Computed values

| Crystal | System | Functional | Remark | Product ρλ of resistivity and mean free path (constant mean free path) [×10⁻¹⁶ Ω m²] |
|---|---|---|---|---|
| Heusler Ni2VAl | after r2SCAN structural relaxation | LAK | the lattice has imaginary phonons at 295 K in one or more functionals | 11.1 |